Computed values

Within hybrid DFT (HSE06), the (100) Cu$_2$GeSe$_3$ surface (space group Cmc2$_1$, #36) (11.7 Å film) is found to have a theoretical bandgap of 1.4 eV. Experimentally, bulk Cu2GeSe3 (monoclinic) has a band gap of 0.78 eV.

Within DFT (r2SCAN), the (10-10) Ti$_6$GeSi$_2$ surface (space group P-62m, #189) (11.9 Å film) is found to have a theoretical bandgap of 0.0 eV.

the (010) YCuSTe surface (space group P2$_1$/c, #14) (3.7 Å film) was studied in HISS+SOC, where its theoretical bandgap equals 2.8 eV.

Within hybrid DFT (HSE06), Mg6Zn2S3O2SeTe2 (space group Pmm2) is found to have a theoretical bandgap of 0.6 eV.